Calculated properties

Q: What does r2SCAN give for Cs$_2$HPO$_4$·2H$_2$O in P2$_1$/c, #14?
A: The maximum phonon frequency is 3454 1/cm, the ω$_{LO}$,max at Γ is 3454 1/cm, the ⟨ω$_{ph}$⟩ is 834 1/cm, the Debye temp. (from avg. phonon frequency) is 1601 K, the maximum phonon gap width Δω$_{max}$ is 1090 1/cm and the energy of zero-point lattice vibrations is 155.2 meV per atom.